Calculated properties

At the HSE06 level, V_O near the a-Al$_2$O$_3$/a-SiO$_2$ interface (0.5 Å deep in a-Al$_2$O$_3$, measured from interface 2) (remark: one site in one model; shallow levels aren't counted; includes a wider rearrangement of the stack; a lower structure may be missing) shows a stable defect charge at E$_F$ − E$_V$ = 0, with E$_V$ that of a-Al$_2$O$_3$ of 2 e and an equilibrium charge state at E$_F$ = E$_C$ in a-Al$_2$O$_3$ of 0.00 e.